PET-MAD-S 1.6 (machine-learned potential) gives SrCoO6At (P312) an elastic constant C44 of 42.36 GPa, a Poisson's ratio (Hill average) of 0.315, a longitudinal speed of sound in a polycrystal of 5.097 km/s, a transverse speed of sound in a polycrystal of 2.651 km/s and an elastic Debye temperature of 366.4 K.
PBEsol gives Ge substituting for Mn (6-fold site) in FeMn2S4 (Cm) (1 in 8) a lattice constant a of 11.84 Å, a lattice constant b of 6.791 Å, a lattice constant c of 6.828 Å, a mean distance from the doped site to its 6 nearest neighbours of 2.427 Å and a change in volume per atom of 1.419 %.
r2SCAN+D3(BJ) gives a neutral In vacancy (next to 1 Ga and 3 Se) in InGa2TeSe2 (P1) (36-atom cell) a mean outward shift of the defect site's first shell of neighbours of 0.350 Å and a largest shift of a host atom of 1.694 Å.
PET-OMAD-S (machine-learned potential) predicts that the (110) face of NaAgC2 (P4/mmm) (slab thickness = 10.5 Å) has a surface energy of 0.15 J/m².